## Li2OsFeN6 (No. 148), at p = 8 GPa
DFT (PBE) results
average DOS within approximately ±0.2 eV of the Fermi level: 0.569 states/eV per atom
electron spin polarization in an energy window around E_F: 26.66 %
largest local magnetic moment (spin contribution): 0.792 μB

## Co2Ni2PbGe (No. 156)
DFT (PBE) results
average DOS within approximately ±0.2 eV of the Fermi level: 0.920 states/eV per atom

## Re6PbGeC2 (P4/mmm)
DFT (PBE) results
average DOS within approximately ±0.2 eV of the Fermi level: 0.979 states/eV per atom

## W3Ge2Si4 (No. 42), +1.6% equibiaxial strain in (010)
TPSS results
remark: doubtful
average DOS within approximately ±0.2 eV of the Fermi level: 0.139 states/eV per atom